DFT results

| formula | space group | system | functional | remark | average volume per atom [Å^3/atom] |
|---|---|---|---|---|---|
| V6PtIn | Pm-3 | - | DFT-r2SCAN | - | 14.3 |
| MoPd2Ir | Cmcm | - | SOGGA11 | - | 14.9 |
| In3Al2AsSb4 | R3m | - | DFT-HSE06 | - | 31.3 |
| Ti2BC | Amm2 | - | r2SCAN+SOC | - | 9.8 |
| H6O2ICl | R3m | - | DFT (LDA) | doubtful: it relaxed to a cell whose proportions differ from the given one's by over 8% | 12.4 |
| ordered Cs0.5Rb0.5Br | P4/mmm | - | PET-MAD-S 1.6+D3(BJ) (machine-learned potential) | - | 36.7 |
| ordered Cd0.4Hg0.6Te | R3m | (0001) biaxial strain, ε = -2% | DFT-PBEsol | - | 33.6 |
| CaAuO2 | C2/m | - | DFT-PBEsol | - | 13.8 |